Simulation summary

Calculations on Al substituting for C (site 1 of 2) in SnC3O8 in C2 (1 in 6) with HSE06@PBE yield a computed energy of the lowest unoccupied state relative to the highest occupied state of 1.309 eV, a total magnetization of the cell of 1 μ_B and a highest spin magnetic moment among all atomic sites of 0.241 μ_B.
Calculations on a neutral As antisite on the Ge site (site 2 of 2) in Ge2SbAsTe5 in P3m1 (supercell size: 36 atoms) with LDA yield a computed energy of the lowest unoccupied state relative to the highest occupied state of 0.000 eV.
With HSE, we obtain for a neutral Al vacancy (site 1 of 3) in ordered In0.25Al0.75N in P3m1 (supercell size: 32 atoms) a computed energy of the lowest unoccupied state relative to the highest occupied state of 0.105 eV and a highest spin magnetic moment among all atomic sites of 0.519 μ_B.
Calculations on a C substitutional on N (next to 4 Sc and 2 Y) in YScN2 in P4/mmm (on 1 of 16 sublattice sites) with GGA-PBE yield a computed energy of the lowest unoccupied state relative to the highest occupied state of 0.000 eV.
With LDA, we obtain for a neutral As-on-In antisite (site 1 of 3) in In6P3As2Sb in P-4m2 (24-atom cell) a computed energy of the lowest unoccupied state relative to the highest occupied state of 0.000 eV.
With PBE+D3(BJ), we obtain for a Bi substitutional on Se (site 1 of 3) in In2Ga2Se3Te in R3m (on 1 of 12 sublattice sites) a computed energy of the lowest unoccupied state relative to the highest occupied state of 0.000 eV.
Calculations on normal spinel Zn2SnO4 with B3LYP yield a computed energy of the lowest unoccupied state relative to the highest occupied state of 2.425 eV.
Calculations on a Sn substitutional on Sb (site 1 of 3) in BiSb3Se2Te4 in R3m (16.7% Sn doping) with revTPSS yield a computed energy of the lowest unoccupied state relative to the highest occupied state of 0.000 eV.